rhombohedral CsSbSe$_2$ in R3m was studied in GGA-PBEsol, where its energy of formation equals -0.67 eV/atom. trigonal AlPbO$_3$ (aluminum lead oxide) in P$\bar{3}$1m (-0.5% [11$\bar{2}$0] uniaxial strain) was studied in HSE, where its calculated smallest direct gap equals 1.461 eV, its energy relative to the unstrained cell equals 0.209 meV/atom and its uniaxial stress, positive in tension equals -0.911 GPa. Ba3SrGa4Si4 in P-6m2 (-2.25% uniaxial strain along [0001], other dimensions held) was studied in PET-MAD-S 1.6 (machine-learned potential) (remark: without LO-TO splitting), where its top optical phonon equals 356 cm-1. trigonal PbRuTeO$_6$ in P312 (ε$_{biax}$ = +2% in the (0001) plane, all other strains zero) was studied in HSE (remark: without LO-TO splitting), where its top optical phonon equals 663 cm-1. tetragonal LaMo$_2$Si$_2$C in P4/mmm (+2.4% axial strain along [110] at fixed cross-section) was studied in PET-OMAD-S (machine-learned potential), where its lowest optical phonon at the zone centre (negative if imaginary) equals 101.4 cm⁻¹. orthorhombic RbNaH$_2$I$_4$ in I222 was studied in GGA-PBEsol, where its mean electron mass equals 0.31 m_e. tetragonal LaSi$_2$Al$_2$ in I4/mmm was studied in PET-MAD-S 1.6 (machine-learned potential), where its energy of formation equals -0.44 eV/atom. tetragonal Cs$_2$ZnF$_4$ (cesium zinc fluoride) in I4/mmm was studied in HSE, where its volume equals 19.4 Å³/atom.